With r²SCAN + SOC + Boltzmann transport with a constant mean free path, we obtain for Ca4Rh3H12 (Im-3m) (r2SCAN structure) (remark: the same calculation in r2SCAN missed its lab check; the mean Hall coefficient's sign depends on the scattering that is assumed) an ordinary low-field Hall coefficient RH at 295 K (negative for electrons) of -0.923 ×10⁻¹⁰ m³/C.
Calculations on BaRu3Sn6 (Cmcm, #63) (after r2SCAN structural relaxation, unit cell with c < a < b) with HSE06 + Boltzmann transport with a constant mean free path (remark: the same calculation in r2SCAN missed its lab check; so anisotropic that a polycrystal's value can lie far from the mean) yield an ordinary low-field Hall coefficient RH for B ∥ a at 295 K (negative for electrons) of 4.35 ×10⁻¹⁰ m³/C, a low-field Hall coefficient R0 for H ∥ b at T = 295 K of 6.70 ×10⁻¹⁰ m³/C, a low-field ordinary Hall coefficient RH at 295 K for B ∥ c of 19.9 ×10⁻¹⁰ m³/C and an ordinary Hall coefficient R0 in the weak-field limit at 295 K, averaged over directions (negative for electron-like carriers) of 10.3 ×10⁻¹⁰ m³/C.
Calculations on ZrCuGe (Pnma, #62) (structure optimized with r2SCAN, axes chosen so that c > a > b) with HSE06 + Boltzmann transport with a constant relaxation time (remark: the same calculation in r2SCAN missed its lab check on Hall coefficients for a constant mean free path) yield an ordinary low-field Hall coefficient RH for B ∥ a at 295 K (negative for electrons) of 5.11 ×10⁻¹⁰ m³/C, a low-field Hall coefficient R0 for H ∥ b at T = 295 K of 4.08 ×10⁻¹⁰ m³/C, a low-field ordinary Hall coefficient RH at 295 K for B ∥ c of 3.27 ×10⁻¹⁰ m³/C and an ordinary Hall coefficient R0 in the weak-field limit at 295 K, averaged over directions (negative for electron-like carriers) of 4.15 ×10⁻¹⁰ m³/C.
Calculations on BaGe3 (P63/mmc) (r2SCAN structure) with r²SCAN + SOC + Boltzmann transport with a constant mean free path (remark: the same calculation in r2SCAN missed its lab check; so anisotropic that a polycrystal's value can lie far from the mean) yield an ordinary low-field Hall coefficient RH for B ∥ a at 295 K (negative for electrons) of -2.42 ×10⁻¹⁰ m³/C, a low-field ordinary Hall coefficient RH at 295 K for B ∥ c of -26.9 ×10⁻¹⁰ m³/C and an ordinary Hall coefficient R0 in the weak-field limit at 295 K, averaged over directions (negative for electron-like carriers) of -10.6 ×10⁻¹⁰ m³/C.